Calculated properties

| Formula | Space group | Theory | Formation energy per atom [eV/atom] |
|---|---|---|---|
| RbNaZnP2O7 | P21/c | r²SCAN | -2.37 |